Computed values

| Compound | Symmetry | Case | Theory | N(E) within ~0.2 eV of EF [states/eV per atom] |
|---|---|---|---|---|
| tetragonal Hf4CN | I-4m2 | with the lattice vectors of Ti4CN | PBEsol | 0.422 |